Simulation summary

hexagonal CaRh₆Si₄ (P6̄m2, hexagonal) by r2SCAN -> plasma energy ħω_p 3.31 eV, Fermi-surface rms average of vF 4.37 ×10⁵ m/s, ρ0λ product 20.9 ×10⁻¹⁶ Ω m², lowest Drude plasma frequency 3.24 eV, Drude plasma energy (maximum over directions) 3.45 eV, product of resistivity and electron mean free path along the most favourable axis 19.8 ×10⁻¹⁶ Ω m²
monoclinic CaAuAl (P2₁/m, monoclinic) by r2SCAN -> plasma energy ħω_p 3.36 eV, Fermi-surface rms average of vF 4.33 ×10⁵ m/s, ρ0λ product 20.7 ×10⁻¹⁶ Ω m², lowest Drude plasma frequency 2.24 eV, Drude plasma energy (maximum over directions) 4.35 eV, product of resistivity and electron mean free path along the most favourable axis 12.2 ×10⁻¹⁶ Ω m²
hexagonal Mg₃PtIn₃Ge₂ (P6̄2m, hexagonal) by r2SCAN -> plasma energy ħω_p 4.00 eV, Fermi-surface rms average of vF 9.30 ×10⁵ m/s, ρ0λ product 30.1 ×10⁻¹⁶ Ω m², lowest Drude plasma frequency 3.23 eV, Drude plasma energy (maximum over directions) 5.21 eV, product of resistivity and electron mean free path along the most favourable axis 18.9 ×10⁻¹⁶ Ω m²
monoclinic AgGa₃Sn (P2₁/m, monoclinic) by r2SCAN -> plasma energy ħω_p 6.39 eV, Fermi-surface rms average of vF 8.99 ×10⁵ m/s, ρ0λ product 11.5 ×10⁻¹⁶ Ω m², lowest Drude plasma frequency 5.56 eV, Drude plasma energy (maximum over directions) 7.37 eV, product of resistivity and electron mean free path along the most favourable axis 9.24 ×10⁻¹⁶ Ω m²
TiPt2Au (P4/mmm) by r2SCAN -> plasma energy ħω_p 4.35 eV, Fermi-surface rms average of vF 5.49 ×10⁵ m/s, ρ0λ product 15.2 ×10⁻¹⁶ Ω m², lowest Drude plasma frequency 3.50 eV, Drude plasma energy (maximum over directions) 4.72 eV, product of resistivity and electron mean free path along the most favourable axis 12.6 ×10⁻¹⁶ Ω m²
D03 Cu₃Al by r2SCAN -> plasma energy ħω_p 9.25 eV, Fermi-surface rms average of vF 12.5 ×10⁵ m/s, ρ0λ product 7.19 ×10⁻¹⁶ Ω m²
Sc5CoIn2 (Pbam) by r2SCAN -> plasma energy ħω_p 1.47 eV, Fermi-surface rms average of vF 1.68 ×10⁵ m/s, ρ0λ product 42.1 ×10⁻¹⁶ Ω m², lowest Drude plasma frequency 1.43 eV, Drude plasma energy (maximum over directions) 1.54 eV, product of resistivity and electron mean free path along the most favourable axis 39.9 ×10⁻¹⁶ Ω m²
SrFeAl9 (P63/mmc) by r2SCAN -> plasma energy ħω_p 3.69 eV, Fermi-surface rms average of vF 5.88 ×10⁵ m/s, ρ0λ product 22.6 ×10⁻¹⁶ Ω m², lowest Drude plasma frequency 3.48 eV, Drude plasma energy (maximum over directions) 4.09 eV, product of resistivity and electron mean free path along the most favourable axis 19.3 ×10⁻¹⁶ Ω m²
orthorhombic Sc₅NiPd₂ (Pbam, orthorhombic) by r2SCAN -> plasma energy ħω_p 2.38 eV, Fermi-surface rms average of vF 2.20 ×10⁵ m/s, ρ0λ product 21.0 ×10⁻¹⁶ Ω m², lowest Drude plasma frequency 1.86 eV, Drude plasma energy (maximum over directions) 2.83 eV, product of resistivity and electron mean free path along the most favourable axis 16.9 ×10⁻¹⁶ Ω m²
tetragonal Rb₄RhAsCl₁₂ (P4/mmm, tetragonal) by r2SCAN+rVV10 -> plasma energy ħω_p 0.79 eV, Fermi-surface rms average of vF 1.54 ×10⁵ m/s, ρ0λ product 123 ×10⁻¹⁶ Ω m², lowest Drude plasma frequency 0.44 eV, Drude plasma energy (maximum over directions) 0.92 eV, product of resistivity and electron mean free path along the most favourable axis 91.0 ×10⁻¹⁶ Ω m²
orthorhombic Y₃ScPd₂ (Immm, orthorhombic) by r2SCAN -> plasma energy ħω_p 2.90 eV, Fermi-surface rms average of vF 2.51 ×10⁵ m/s, ρ0λ product 16.2 ×10⁻¹⁶ Ω m², lowest Drude plasma frequency 1.79 eV, Drude plasma energy (maximum over directions) 3.43 eV, product of resistivity and electron mean free path along the most favourable axis 12.3 ×10⁻¹⁶ Ω m²
tetragonal CaPtIn₃ (I4mm, tetragonal) by r2SCAN -> plasma energy ħω_p 5.88 eV, Fermi-surface rms average of vF 8.42 ×10⁵ m/s, ρ0λ product 12.4 ×10⁻¹⁶ Ω m², lowest Drude plasma frequency 5.72 eV, Drude plasma energy (maximum over directions) 6.19 eV, product of resistivity and electron mean free path along the most favourable axis 11.7 ×10⁻¹⁶ Ω m²
monoclinic Zr₃TiN (C2/m, monoclinic) by r2SCAN -> plasma energy ħω_p 2.25 eV, Fermi-surface rms average of vF 2.25 ×10⁵ m/s, ρ0λ product 25.1 ×10⁻¹⁶ Ω m², lowest Drude plasma frequency 1.51 eV, Drude plasma energy (maximum over directions) 2.81 eV, product of resistivity and electron mean free path along the most favourable axis 17.2 ×10⁻¹⁶ Ω m²
tetragonal PtCu₂ (I4₁/amd, tetragonal) by r2SCAN -> plasma energy ħω_p 4.86 eV, Fermi-surface rms average of vF 4.40 ×10⁵ m/s, ρ0λ product 12.0 ×10⁻¹⁶ Ω m², lowest Drude plasma frequency 4.07 eV, Drude plasma energy (maximum over directions) 5.21 eV, product of resistivity and electron mean free path along the most favourable axis 10.6 ×10⁻¹⁶ Ω m²
monoclinic Ni₃Pt₂Zn₄ (C2/m, monoclinic) by r2SCAN -> plasma energy ħω_p 5.04 eV, Fermi-surface rms average of vF 5.17 ×10⁵ m/s, ρ0λ product 11.4 ×10⁻¹⁶ Ω m², lowest Drude plasma frequency 4.62 eV, Drude plasma energy (maximum over directions) 5.76 eV, product of resistivity and electron mean free path along the most favourable axis 9.45 ×10⁻¹⁶ Ω m²
orthorhombic NdPdGa (Pnma, orthorhombic) by r2SCAN -> plasma energy ħω_p 3.22 eV, Fermi-surface rms average of vF 3.76 ×10⁵ m/s, ρ0λ product 19.4 ×10⁻¹⁶ Ω m², lowest Drude plasma frequency 2.75 eV, Drude plasma energy (maximum over directions) 3.53 eV, product of resistivity and electron mean free path along the most favourable axis 16.3 ×10⁻¹⁶ Ω m²
rhombohedral SrMgAg₄Al₂ (R3̄m, rhombohedral) by r2SCAN -> plasma energy ħω_p 6.07 eV, Fermi-surface rms average of vF 9.07 ×10⁵ m/s, ρ0λ product 12.7 ×10⁻¹⁶ Ω m², lowest Drude plasma frequency 4.62 eV, Drude plasma energy (maximum over directions) 6.67 eV, product of resistivity and electron mean free path along the most favourable axis 10.8 ×10⁻¹⁶ Ω m²
La2MgCu4Zn3 (P-4m2) by r2SCAN -> plasma energy ħω_p 4.43 eV, Fermi-surface rms average of vF 4.50 ×10⁵ m/s, ρ0λ product 12.1 ×10⁻¹⁶ Ω m², lowest Drude plasma frequency 3.82 eV, Drude plasma energy (maximum over directions) 4.71 eV, product of resistivity and electron mean free path along the most favourable axis 10.6 ×10⁻¹⁶ Ω m²
rhombohedral PdPt₂Cu₆ (R3̄m, rhombohedral) by r2SCAN -> plasma energy ħω_p 5.39 eV, Fermi-surface rms average of vF 6.26 ×10⁵ m/s, ρ0λ product 11.5 ×10⁻¹⁶ Ω m², lowest Drude plasma frequency 4.64 eV, Drude plasma energy (maximum over directions) 6.63 eV, product of resistivity and electron mean free path along the most favourable axis 7.05 ×10⁻¹⁶ Ω m²
orthorhombic Ag₃Cr₂O₈ (Cmce, orthorhombic) by r2SCAN -> plasma energy ħω_p 0.72 eV, Fermi-surface rms average of vF 1.00 ×10⁵ m/s, ρ0λ product 108 ×10⁻¹⁶ Ω m², lowest Drude plasma frequency 0.29 eV, Drude plasma energy (maximum over directions) 1.07 eV, product of resistivity and electron mean free path along the most favourable axis 55.2 ×10⁻¹⁶ Ω m²
MgHf2 (I4/mmm) by r2SCAN -> plasma energy ħω_p 2.85 eV, Fermi-surface rms average of vF 3.78 ×10⁵ m/s, ρ0λ product 27.3 ×10⁻¹⁶ Ω m², lowest Drude plasma frequency 2.18 eV, Drude plasma energy (maximum over directions) 3.14 eV, product of resistivity and electron mean free path along the most favourable axis 22.3 ×10⁻¹⁶ Ω m²
trigonal Ti₅Cr₇ (P3̄m1, trigonal) by r2SCAN -> plasma energy ħω_p 2.89 eV, Fermi-surface rms average of vF 2.41 ×10⁵ m/s, ρ0λ product 16.2 ×10⁻¹⁶ Ω m², lowest Drude plasma frequency 1.67 eV, Drude plasma energy (maximum over directions) 3.34 eV, product of resistivity and electron mean free path along the most favourable axis 12.6 ×10⁻¹⁶ Ω m²
monoclinic NbPt₈Zn₂ (C2/m, monoclinic) by r2SCAN -> plasma energy ħω_p 3.06 eV, Fermi-surface rms average of vF 2.77 ×10⁵ m/s, ρ0λ product 16.5 ×10⁻¹⁶ Ω m², lowest Drude plasma frequency 2.71 eV, Drude plasma energy (maximum over directions) 3.32 eV, product of resistivity and electron mean free path along the most favourable axis 14.2 ×10⁻¹⁶ Ω m²
tetragonal Y₅Cu₂Au₃Al₁₅ (I4mm, tetragonal) by r2SCAN -> plasma energy ħω_p 4.03 eV, Fermi-surface rms average of vF 7.12 ×10⁵ m/s, ρ0λ product 23.3 ×10⁻¹⁶ Ω m², lowest Drude plasma frequency 2.77 eV, Drude plasma energy (maximum over directions) 4.53 eV, product of resistivity and electron mean free path along the most favourable axis 19.0 ×10⁻¹⁶ Ω m²
orthorhombic SrCa₆Mg (Amm2, orthorhombic) by r2SCAN -> plasma energy ħω_p 1.80 eV, Fermi-surface rms average of vF 3.14 ×10⁵ m/s, ρ0λ product 50.9 ×10⁻¹⁶ Ω m², lowest Drude plasma frequency 1.77 eV, Drude plasma energy (maximum over directions) 1.82 eV, product of resistivity and electron mean free path along the most favourable axis 49.6 ×10⁻¹⁶ Ω m²
rhombohedral HfNb₂Co₉ (R3̄m, rhombohedral) by r2SCAN -> plasma energy ħω_p 2.69 eV, Fermi-surface rms average of vF 1.84 ×10⁵ m/s, ρ0λ product 14.5 ×10⁻¹⁶ Ω m², lowest Drude plasma frequency 2.50 eV, Drude plasma energy (maximum over directions) 2.78 eV, product of resistivity and electron mean free path along the most favourable axis 13.7 ×10⁻¹⁶ Ω m²
monoclinic Ba₂Ir₂Sn₂N (C2/m, monoclinic) by r2SCAN -> plasma energy ħω_p 3.72 eV, Fermi-surface rms average of vF 4.95 ×10⁵ m/s, ρ0λ product 19.3 ×10⁻¹⁶ Ω m², lowest Drude plasma frequency 2.18 eV, Drude plasma energy (maximum over directions) 4.49 eV, product of resistivity and electron mean free path along the most favourable axis 14.8 ×10⁻¹⁶ Ω m²
Nb6CP2 (P21/c) by r2SCAN -> plasma energy ħω_p 2.60 eV, Fermi-surface rms average of vF 2.77 ×10⁵ m/s, ρ0λ product 22.0 ×10⁻¹⁶ Ω m², lowest Drude plasma frequency 2.22 eV, Drude plasma energy (maximum over directions) 2.88 eV, product of resistivity and electron mean free path along the most favourable axis 18.4 ×10⁻¹⁶ Ω m²
hexagonal Mg₁₄AlSb (P6̄m2, hexagonal) by r2SCAN -> plasma energy ħω_p 4.61 eV, Fermi-surface rms average of vF 7.44 ×10⁵ m/s, ρ0λ product 18.2 ×10⁻¹⁶ Ω m², lowest Drude plasma frequency 4.42 eV, Drude plasma energy (maximum over directions) 4.98 eV, product of resistivity and electron mean free path along the most favourable axis 16.4 ×10⁻¹⁶ Ω m²
orthorhombic Mn₂Ru₃Ga (Cmmm, orthorhombic) by r2SCAN -> plasma energy ħω_p 3.45 eV, Fermi-surface rms average of vF 2.90 ×10⁵ m/s, ρ0λ product 13.2 ×10⁻¹⁶ Ω m², lowest Drude plasma frequency 2.65 eV, Drude plasma energy (maximum over directions) 4.21 eV, product of resistivity and electron mean free path along the most favourable axis 9.95 ×10⁻¹⁶ Ω m²
SrRhAl5 (P4/mmm) by r2SCAN -> plasma energy ħω_p 4.78 eV, Fermi-surface rms average of vF 7.62 ×10⁵ m/s, ρ0λ product 17.0 ×10⁻¹⁶ Ω m², lowest Drude plasma frequency 3.74 eV, Drude plasma energy (maximum over directions) 5.23 eV, product of resistivity and electron mean free path along the most favourable axis 14.1 ×10⁻¹⁶ Ω m²
cubic Nb₃Ga₂C (P4₁32, cubic) by r2SCAN -> plasma energy ħω_p 2.02 eV, Fermi-surface rms average of vF 3.04 ×10⁵ m/s, ρ0λ product 38.6 ×10⁻¹⁶ Ω m²